Task: estimate the r2SCAN + T-matrix and Boltzmann transport result for a Sn_{P} center in zinc-blende AlP (q = -1, defect density 1×10²⁰ cm⁻³, without phonon-carrier scattering) (remark: this method missed its lab check on dopants that give free carriers; the defect's scattering is probably a little low).
Answer: average phonon-defect scattering rate at 1 THz due to force-constant changes only 0.041 ns⁻¹, average phonon-defect scattering rate at 1.5 THz due to force-constant changes only 0.23 ns⁻¹, average phonon-defect scattering rate at 2 THz due to force-constant changes only 0.94 ns⁻¹, average phonon-defect scattering rate at 3 THz due to force-constant changes only 13 ns⁻¹, average phonon-defect scattering rate at 4 THz due to force-constant changes only 84 ns⁻¹ and average phonon-defect scattering rate at 6 THz due to force-constant changes only 67 ns⁻¹

Q: What does r2SCAN + T-matrix and Boltzmann transport give for a C_{B} center in cubic BAs (neutral charge state, 1 unpaired electron, defect concentration 1 × 10²⁰ cm⁻³) (remark: this method missed its lab check; leaves out scattering by the defect's spin or reorientation; rough, as its electronic state depends on the k-points; sensitive to a small gap between the defect's levels)?
A: The average phonon-defect scattering rate at 1.5 THz due to force-constant changes only is 0.17 ns⁻¹, the average phonon-defect scattering rate at 2 THz due to force-constant changes only is 0.58 ns⁻¹, the average phonon-defect scattering rate at 3 THz due to force-constant changes only is 3.9 ns⁻¹, the average phonon-defect scattering rate at 4 THz due to force-constant changes only is 21 ns⁻¹, the average phonon-defect scattering rate at 6 THz due to force-constant changes only is 32 ns⁻¹ and the average phonon-defect scattering rate at 8 THz due to force-constant changes only is 35 ns⁻¹.

Q: What does r2SCAN + T-matrix and Boltzmann transport give for a S_{O} center in MgO in No. 225 (electrically neutral, 1x10^20 defects/cc) (remark: this method missed its lab check)?
A: The average phonon-defect scattering rate at 2 THz due to force-constant changes only is 0.11 ns⁻¹, the average phonon-defect scattering rate at 3 THz due to force-constant changes only is 0.78 ns⁻¹, the average phonon-defect scattering rate at 4 THz due to force-constant changes only is 3.5 ns⁻¹, the average phonon-defect scattering rate at 6 THz due to force-constant changes only is 46 ns⁻¹, the average phonon-defect scattering rate at 8 THz due to force-constant changes only is 210 ns⁻¹ and the average phonon-defect scattering rate at 12 THz due to force-constant changes only is 190 ns⁻¹.

Task: estimate the r2SCAN + T-matrix and Boltzmann transport result for a Zn_{Si} center in β-Si3N4 in No. 176 (q = -2, defect density 1×10²⁰ cm⁻³, without phonon-carrier scattering) (remark: this method missed its lab check on dopants that give free carriers; the defect's scattering is probably a little low; this method makes the pure crystal's conductivity far too high).
Answer: average phonon-defect scattering rate at 2 THz due to force-constant changes only 0.63 ns⁻¹, average phonon-defect scattering rate at 3 THz due to force-constant changes only 9.1 ns⁻¹, average phonon-defect scattering rate at 4 THz due to force-constant changes only 15 ns⁻¹, average phonon-defect scattering rate at 6 THz due to force-constant changes only 150 ns⁻¹, average phonon-defect scattering rate at 8 THz due to force-constant changes only 170 ns⁻¹ and average phonon-defect scattering rate at 12 THz due to force-constant changes only 130 ns⁻¹

Task: estimate the HSE06 (partly with r2SCAN force constants) + T-matrix and Boltzmann transport result for a H_{i} center in zinc-blende GeSi (ordered approximant, net defect charge -1 e, 1×10²⁶ defects/m³, e-ph scattering omitted) (remark: the same calculation in r2SCAN missed its lab check on dopants that give free carriers; from a small supercell, whose images affect the defect strongly; the real, disordered material conducts heat much less well).
Answer: average phonon-defect scattering rate at 0.5 THz due to force-constant changes only 0.0051 ns⁻¹, average phonon-defect scattering rate at 1 THz due to force-constant changes only 0.089 ns⁻¹, average phonon-defect scattering rate at 1.5 THz due to force-constant changes only 0.55 ns⁻¹, average phonon-defect scattering rate at 2 THz due to force-constant changes only 2.8 ns⁻¹, average phonon-defect scattering rate at 3 THz due to force-constant changes only 44 ns⁻¹ and average phonon-defect scattering rate at 4 THz due to force-constant changes only 24 ns⁻¹

Task: estimate the HSE06 (partly with r2SCAN force constants) + T-matrix and Boltzmann transport result for a W_{B} center in c-BN (defect conc. 1E20/cm3, q = +1, 2 unpaired e⁻, excl. free-carrier scattering) (remark: the same calculation in r2SCAN missed its lab check on dopants that give free carriers; the defect's scattering is probably a little low; leaves out scattering by the defect's spin or reorientation; from a small supercell, whose images affect the defect strongly).
Answer: average phonon-defect scattering rate at 3 THz due to force-constant changes only 0.61 ns⁻¹, average phonon-defect scattering rate at 4 THz due to force-constant changes only 2.2 ns⁻¹, average phonon-defect scattering rate at 6 THz due to force-constant changes only 19 ns⁻¹, average phonon-defect scattering rate at 8 THz due to force-constant changes only 180 ns⁻¹, average phonon-defect scattering rate at 12 THz due to force-constant changes only 180 ns⁻¹ and average phonon-defect scattering rate at 16 THz due to force-constant changes only 130 ns⁻¹

Task: estimate the r2SCAN + T-matrix and Boltzmann transport result for a P_{Ga} center in α-Ga2O3 in No. 167 (electrically neutral, 1x10^20 defects/cc) (remark: this method missed its lab check).
Answer: average phonon-defect scattering rate at 1.5 THz due to force-constant changes only 1.4 ns⁻¹, average phonon-defect scattering rate at 2 THz due to force-constant changes only 5.0 ns⁻¹, average phonon-defect scattering rate at 3 THz due to force-constant changes only 59 ns⁻¹, average phonon-defect scattering rate at 4 THz due to force-constant changes only 100 ns⁻¹, average phonon-defect scattering rate at 6 THz due to force-constant changes only 100 ns⁻¹ and average phonon-defect scattering rate at 8 THz due to force-constant changes only 120 ns⁻¹

Q: What does PBEsol (partly with r2SCAN force constants) + T-matrix and Boltzmann transport give for a Pd_{C} center in 3C-SiC (q = +2, defect density 1×10²⁰ cm⁻³, without phonon-carrier scattering) (remark: the same calculation in r2SCAN missed its lab check on dopants that give free carriers; the defect's scattering is probably a little low; from a small supercell, whose images affect the defect strongly)?
A: The average phonon-defect scattering rate at 2 THz due to force-constant changes only is 0.28 ns⁻¹, the average phonon-defect scattering rate at 3 THz due to force-constant changes only is 2.7 ns⁻¹, the average phonon-defect scattering rate at 4 THz due to force-constant changes only is 240 ns⁻¹, the average phonon-defect scattering rate at 6 THz due to force-constant changes only is 37 ns⁻¹, the average phonon-defect scattering rate at 8 THz due to force-constant changes only is 110 ns⁻¹ and the average phonon-defect scattering rate at 12 THz due to force-constant changes only is 93 ns⁻¹.

Task: estimate the PBEsol (partly with r2SCAN force constants) + T-matrix and Boltzmann transport result for a Sb_{B} center in zinc-blende BP in No. 216 (electrically neutral, 1x10^20 defects/cc) (remark: the same calculation in r2SCAN missed its lab check; rough, as its electronic state depends on the k-points).
Answer: average phonon-defect scattering rate at 1.5 THz due to force-constant changes only 0.29 ns⁻¹, average phonon-defect scattering rate at 2 THz due to force-constant changes only 1.1 ns⁻¹, average phonon-defect scattering rate at 3 THz due to force-constant changes only 23 ns⁻¹, average phonon-defect scattering rate at 4 THz due to force-constant changes only 130 ns⁻¹, average phonon-defect scattering rate at 6 THz due to force-constant changes only 73 ns⁻¹ and average phonon-defect scattering rate at 8 THz due to force-constant changes only 110 ns⁻¹

Q: What does PBEsol (partly with r2SCAN force constants) + T-matrix and Boltzmann transport give for a Zr_{Ga} center in ZnInGaO4 in No. 160 (ordered approximant, net defect charge +1 e, 1×10²⁶ defects/m³, e-ph scattering omitted) (remark: the same calculation in r2SCAN missed its lab check on dopants that give free carriers; the defect's scattering is probably a little low; the real, disordered material conducts heat much less well)?
A: The average phonon-defect scattering rate at 0.5 THz due to force-constant changes only is 0.0050 ns⁻¹, the average phonon-defect scattering rate at 1 THz due to force-constant changes only is 0.079 ns⁻¹, the average phonon-defect scattering rate at 1.5 THz due to force-constant changes only is 0.41 ns⁻¹, the average phonon-defect scattering rate at 2 THz due to force-constant changes only is 1.6 ns⁻¹, the average phonon-defect scattering rate at 3 THz due to force-constant changes only is 27 ns⁻¹ and the average phonon-defect scattering rate at 4 THz due to force-constant changes only is 36 ns⁻¹.

Q: What does r2SCAN + T-matrix and Boltzmann transport give for a C_{In} center in ZB InAs (q = +1, defect density 1×10²⁰ cm⁻³, without phonon-carrier scattering) (remark: this method missed its lab check on dopants that give free carriers; the defect's scattering is probably a little low; the host's gap nearly or wholly closes in this functional)?
A: The average phonon-defect scattering rate at 0.5 THz due to force-constant changes only is 0.045 ns⁻¹, the average phonon-defect scattering rate at 1 THz due to force-constant changes only is 2.7 ns⁻¹, the average phonon-defect scattering rate at 1.5 THz due to force-constant changes only is 42 ns⁻¹ and the average phonon-defect scattering rate at 2 THz due to force-constant changes only is 78 ns⁻¹.

Q: What does PBEsol (partly with r2SCAN force constants) + T-matrix and Boltzmann transport give for Ga on Zn's site in wurtzite ZnO in P63mc (charge +1, no free-carrier scattering, 1e20 defects/cm³) (remark: the same calculation in r2SCAN missed its lab check on dopants that give free carriers; the defect's scattering is probably a little low; the longest shear waves are probably too slow)?
A: The average phonon-defect scattering rate at 0.5 THz due to force-constant changes only is 0.0080 ns⁻¹ and the average phonon-defect scattering rate at 1 THz due to force-constant changes only is 0.12 ns⁻¹.